DFT results

Compound; Symmetry; System; Theory; Remark; Result
N₂O-based thermal ALD of ruthenium from [Ru(η⁶-p-cymene)(η⁴-1,3-cyclohexadiene)] on Ru(0001); -; doses: 10 Pa for 2 s then 100 Pa for 10 s, with 5 s purges, chd: 1,3-cyclohexadiene, cymene: p-cymene; a mean-field microkinetic model on rev-vdW-DF2 (worse than guessing on published processes); "this model missed its lab check; the model has no sink for the precursor's carbon, so any that stays limits growth; rests on which adsorbates are assumed to crowd each other; the precursor may go on decomposing, so the real window may end far lower; the film may be impure"; lowest temperature of the ALD window (scanned from 50 to 400 °C) 325 °C
gallium and tantalum co-doped ZrO₂, antipolar orthorhombic phase (Pbca), at 12.5% and 12.5% of cation sites, respectively; -; stress-free, one quasi-random Zr24Ga4Ta4O64 cell; HSE06 on r2SCAN+rVV10 geometries; not checked against measurements; calculated band gap (counting any defect levels) 5.09 eV
oxygen interstitial (O_i) in amorphous In-Ga oxide with In:Ga = 1:2; -; at a site where it rests at charge 0 as a peroxide ion, with O bonded to Ga at 1.95 Å, In at 2.20 Å, and O bonded to Ga at 2.02 Å, In at 2.17 Å; HISS; "a learned potential made the glass; not checked against measurements, and a related check on crystals missed; a single hole may be bound too weakly; one site in one model"; effective correlation energy U -0.83 eV
Si(111), with one H on each top Si atom, then modified (H replaced by F: 5.2 per nm²); -; recoil ejection of F from the surface, kick along the outward normal to the F atom, which has 1 F-Si bond to the surface and is outermost, 1.15 nm² cell at 0 K, one trajectory after a recoil of 6.702 eV; r2SCAN molecular dynamics; -; "greatest force pulling the F back 4.15 eV/Å; rise of the F at the greatest force 0.45 Å; angle of its flight from the normal (as the F comes clear) 0 degrees; kinetic energy of its lateral motion (as the F comes clear) 0.00 eV; kinetic energy of the slab (as the F comes clear) 0.24 eV; largest displacement in the slab (as the F comes clear) 0.47 Å"
wurtzite Al₀.₈₃Sc₀.₁₇N containing 16.7 at.% gadolinium relative to total cations; -; stress-free, one quasi-random Al32Sc8Gd8N48 cell; DFT (PBEsol); the same calculation in r2SCAN+rVV10 missed its lab check; electromechanical coupling kt² 15.8 %
amorphous In-Zn oxide (In:Zn = 5:1); -; "O atom (bonded to 4 In; to 3 In without the defect; 3.41 Å from the defect) at an O vacancy holding two H (charge +2; as one H on metal and a hydroxyl; the missing O was bonded to 3 In; nearest metals In at 2.1 Å, In at 2.1 Å, In at 2.3 Å, In at 3.4 Å and In at 3.6 Å)"; r2SCAN meta-GGA; "not checked against measurements; a learned potential made the glass; includes a lasting rearrangement of the glass; without the cell's charged background, about 0.2 eV higher per unit of positive charge; with the core hole its sign may differ"; "initial-state O 1s binding-energy shift (relative to its element's mean in the defect-free film) 0.07 eV; initial-state O 1s binding-energy shift (relative to the same atom without the defect) 0.06 eV"
reaction Ni(dmap)2* → Ni(CH3N(CH3)CH2C(CH3)O)(dmap)* + H* on Ni/Si-terminated NiSi(111); -; dmap: 1-dimethylamino-2-propoxide; optB88-vdW//rev-vdW-DF2; this method puts whole depositions too far uphill; reaction energy (each species adsorbed separately) -1.70 eV
Al(N(CH₃)₂)2F adsorbed on the Al/Ir-terminated IrAl(110) surface; -; -; rev-vdW-DF2; -; "shortest bond from adsorbate Al to surface Ir 2.47 Å; shortest bond from adsorbate Al to surface Al 2.93 Å; shortest bond from adsorbate N to surface Al 2.03 Å; Al-N bond length within the adsorbate 1.98 Å; longest C-N bond length within the adsorbate 1.49 Å; Al-F bond length within the adsorbate 1.69 Å"
the gas-phase reaction HCHO → CO + H2; -; -; transition-state theory on r2SCAN-D4//PBE0-D3(BJ) with Lindemann falloff; the same calculation in ωB97M-V missed its lab check on main-group rates; log10 of the rate constant in s⁻¹ (300 °C, in 100 Pa of N2) -18.9
Rh(C₂H₅)Cl₂(ads) → RhCl₂(ads) + C₂H₅(ads) on Rh(111); -; -; rev-vdW-DF2; this method puts whole depositions too far uphill; reaction energy (each species adsorbed separately) -0.04 eV
B in place of one Mo atom 0.7 Å below the stepped Mo(321) surface; -; -; RPBE on rescaled rev-vdW-DF2 geometries; the same calculation in rev-vdW-DF2 missed its lab check on pure metals; "substitution energy (B taken from gaseous BH3 minus 3/2 H2, Mo returned to solid Mo) -0.22 eV; segregation energy (from the like site 4.0 Å deep, negative if this site is favored) -1.36 eV"
clean TiN(100); -; ordered monolayer of the phosphonic acid C10H6F17O3P (R-PO(OH)2 → RPO3* + H2, R = 1H,1H,2H,2H-perfluorodecyl), 3.74 molecules per nm², 2 per cell; rev-vdW-DF2; "this kind of calculation missed its lab check; such tilts were far too large"; mean tilt of the tails from the surface normal 25 degrees
beta-trisilicon tetranitride; P6₃/m, hexagonal; substitutional magnesium on the silicon site (MgSi), charge -2, Cs symmetry; r2SCAN meta-GGA; -; "mean distance from Mg to 4 N neighbours (for the defect's Mg) 1.940 Å; net spin moment 0 μB"
lithium- and hafnium-codoped wurtzite GaN, with 2.08% and 4.17% of cation sites occupied, respectively; -; stress-free, one quasi-random Ga45Hf2LiN48 cell; r2SCAN+rVV10; -; "mean Born effective charge of N (perpendicular to c) -2.65 e; mean Born effective charge of N (along c) -2.79 e"
Bi adatom on a freestanding 2H-WSe₂ monolayer; -; -; HSE06 hybrid DFT; "the carrier is lower when delocalised; such values missed their lab check"; "transition level above valence band (0/-1) 2.39 eV; transition level below conduction band (0/-1) -0.31 eV; transition level relative to the vacuum level (0/-1) -3.08 eV"
single SnS₂ sheet placed on a single polar sheet of CuInP₂Se₆; -; √3×√3 on 1×1 cells, rotated by 30°, the polar layer strained to fit, as the polar layer's dipole switches from away from SnS2 to toward it; rev-vdW-DF2 with spin-orbit coupling; not checked against measurements; "change in the valence band offset (SnS2's edge minus the polar layer's) -0.250 eV; change in the mean electrostatic potential at SnS2's atoms relative to the polar layer's 0.248 V"
CuCl₂(001) slab; -; ligand transfer Cl* + Zn(C2H5)2 → C2H5* + ZnCl(C2H5), which hands C2H5 to a top Cu atom (originally bonded to 4 Cl), 1.67 nm² cell; HSE06-D3(BJ)//r2SCAN+rVV10; "not checked against measurements; a lower magnetic state may exist; its electronic state is in doubt"; "adsorption energy before reaction (negative if bound) -0.03 eV; reaction energy (from the separated reactants to the adsorbed products, before desorption) -0.20 eV"
clean anatase TiO₂(001) with adsorbed H₂O; -; coverage 0.78 per nm², reacted: split into OH (on Ti) and H (on O), 1 O-H bond opened; r2SCAN+rVV10; the real surface's reconstruction is left out; nonlocal dispersion term of the adsorption energy -0.07 eV
InGaZnO₄ (indium gallium zinc oxide); P2/m, monoclinic; substitutional chromium on the gallium site (CrGa), Ga and Zn ordered in rows, charge +2, spin 1/2, about Cs symmetry, nucleus: Ga with 5 O at 1.86 to 2.10 Å, 3.33 Å from the atom with the most spin, mean of 2 alike; r2SCAN on HSE06 geometries; -; "quadrupole coupling eQVzz/h of ⁶⁹Ga 24.9 MHz; net spin on the atom (in its Voronoi cell) 0.000 electrons"
monoclinic (P21/c) ZrO2 with Ge on 6.25% of the cation sites; -; clamped to the polar phase's (111) plane at -2% biaxial strain, in its own lowest orientation, one quasi-random Zr30Ge2O64 cell; DFT (PBEsol); "not checked against measurements; the monoclinic phase is strongly distorted"; "shortest edge of the pseudocubic cell 5.045 Å; middle edge of the pseudocubic cell 5.145 Å; longest edge of the pseudocubic cell 5.353 Å"
the aqueous cleavage of the Ta-O bond of TaO(OH)2-OTaO(OH)2 (a cluster model of Ta2O5) by acid hydrolysis with H3O⁺; -; 6 further explicit waters, etchant at 1 mol/L, hydrolysis; LC-ωPBE-D3(BJ)/SMD//B3LYP-D4; "this method missed its lab check; includes the metal's uptake of water; the metal may hold too few waters; forms with a further bridge, which can be much lower, were left out"; "Gibbs energy of the reactant complex relative to the separated reactants (25 °C) -113.8 kJ/mol; Gibbs energy of the transition state relative to the separated reactants (Ta-O breaks, 25 °C) -9.8 kJ/mol; Gibbs energy of the product complex relative to the separated reactants (25 °C) -64.6 kJ/mol"
the gas-phase reaction Sc(iPr)3 → ScH(iPr)2 + propene; -; -; transition-state theory on ωB97M-V//PBE0-D3(BJ); "not checked against measurements; the saddle lies below the separated products"; "log10 of the high-pressure rate constant in s⁻¹ (200 °C) 4.8; log10 of the high-pressure rate constant in s⁻¹ (300 °C) 6.2; log10 of the high-pressure rate constant in s⁻¹ (400 °C) 7.2"
non-crystalline In–Ga–Zn oxide with [In]:[Ga]:[Zn] = 1:1:4; -; "Zn atom (neighbours O at 1.90, 1.97, 2.05 and 2.06 Å; H at 1.78 Å; nearest metal Zn at 2.96 Å; 1.78 Å from the defect) at interstitial H (charge 0; as H on metal; nearest metals Zn at 1.8 Å, Zn at 1.8 Å, Ga at 3.1 Å, In at 3.1 Å and Zn at 3.2 Å)"; r2SCAN meta-GGA; "a learned potential made the glass; the structure isn't a minimum in HSE06; the isotropic part lacks core polarization; this form is never the stable one in HSE06"; "isotropic ⁶⁷Zn hyperfine coupling -56.1 MHz; principal ⁶⁷Zn hyperfine value (smallest in size) -41.6 MHz; principal ⁶⁷Zn hyperfine value (middle in size) -53.7 MHz; principal ⁶⁷Zn hyperfine value (largest in size) -73.0 MHz"
non-crystalline SiO₂ with 4.1 surface OH per nm²; -; reaction O-H* + SiMe3(NEt2) → O-SiMe3* + HNEt2 (first ligand exchange), 1.45 nm² cell; HSE06-D3(BJ)//r2SCAN+rVV10; "not checked against measurements; one patch of a glass that a learned potential made; the reference surface relaxed to a lower form"; "adsorption energy before reaction (negative if bound) -1.10 eV; reaction energy (from the separated reactants to the separated products) -1.03 eV; reaction energy (from the separated reactants to the separated products, at the best site found) -1.13 eV; reaction energy (from the separated reactants to the adsorbed products, before desorption) -1.67 eV; desorption energy of the gaseous product 0.64 eV"
gas-phase DI process e⁻ + ZrO(OH)₂ → 2e⁻ + ZrO(OH)⁺ + OH; -; -; B2GP-PLYP-D3(BJ)//ωB97X-D3(BJ); not checked against measurements; thermochemical threshold energy at 0 K 11.89 eV
4H-carborundum; P6₃mc, hexagonal; substitutional copper on the silicon site (CuSi), on the hexagonal site of Si, net spin 2 μB at charge +1 and 3 μB at charge 0; HISS; "the spin is unsure; such values missed their lab check"; emission width at 0 K (electron capture at charge +1) 0.32 eV
monoclinic HfO2(001) between Ti3AlC(001) electrodes; -; "O atom (bonded to 3 Hf at 2.04 to 2.21 Å; 3.1 Å from the defect's centre; 4.3 Å into the monoclinic HfO2(001) from the electrode's outer plane) at Al on Hf's site (2.8 Å into the monoclinic HfO2(001) from the electrode's outer plane) in a stack"; PBEsol ΔSCF on r2SCAN geometries; "atoms' shifts narrowly missed their lab check; one small model of the interface; the stack's own moments are left out; the shift's zero is unsure by a few tenths of an eV"; "core-level O 1s binding-energy shift (relative to the mean line 3 to 5.5 Å from the metal in the monoclinic HfO2(001) without the defect) -0.41 eV; initial-state part of the O 1s shift (relative to the mean line 3 to 5.5 Å from the metal in the monoclinic HfO2(001) without the defect) -0.43 eV; final-state (screening) part of the O 1s shift (relative to the mean line 3 to 5.5 Å from the metal in the monoclinic HfO2(001) without the defect) 0.02 eV"
GaAs (gallium monoarsenide); F4̄3m, cubic; Ga-site B at the (111) ESF, charge 0; PBEsol on rescaled r2SCAN geometries (VASP); not checked against measurements; "segregation energy (on the site nearest the fault plane, negative if bound) -0.005 eV; segregation energy (on the lowest site near the fault, negative if bound) -0.011 eV"
Cl⁺ fragment ion production via e⁻ + Mo(CF₃)Cl₅ → Mo(CF₃)Cl₄ + Cl⁺ + 2e⁻ in the gas phase; -; -; r2SCAN-D4//ωB97X-D3(BJ); not checked against measurements; thermochemical threshold energy at 0 K 14.81 eV
monoclinic zirconium oxide; -; interstitial fluorine atom (Fᵢ), net spin 1 μB at charge 0 and 0 μB at charge -1, in a metastable form at charge -1; r2SCAN meta-GGA; such values missed their lab check; "effective phonon energy (charge 0, along the 0/-1 configuration coordinate) 30 meV; relaxation energy (charge -1, from the geometry of charge 0) 1.65 eV; Huang Rhys factor (charge -1, from the geometry of charge 0) 44; effective phonon energy (charge -1, along the 0/-1 configuration coordinate) 34 meV; emission width at 0 K (electron capture at charge 0) 0.63 eV"
gas-phase reaction As(OtBu)3 → As(OtBu)2 + OtBu; -; -; PBE0-D3(BJ); not checked against measurements; "bond dissociation enthalpy at 298 K 306.1 kJ/mol; reaction entropy at 298 K and 1 bar 208 J/(mol K)"
Cl-adsorbed Al(110) (θ = 2.2 Cl/nm², initially adsorbate-free surface); -; reaction 1/2 Cl2(g) → Cl(surface), 0.90 nm² cell; r2SCAN+rVV10; this method missed its lab check; "mean reaction energy (from zero up to this coverage) -2.55 eV; mean reaction energy (from 1.1 per nm² up to this coverage) -2.53 eV"